Computed values

PBEsol run on Sn₂Sc₆O (space group P3̄m1), neutral antisite tin on the scandium sublattice, 27 atoms per supercell, pure elements as reference finished: formation energy = 0.62 eV
BEEF-vdW run on SnSi₇C₂Ge₆ (space group Imm2), neutral antisite tin on the silicon sublattice (next to 2 C and 2 Ge), 32 atoms per supercell, pure elements as reference (remark: doubtful: it includes the strain energy of another functional's geometry) finished: formation energy = -0.54 eV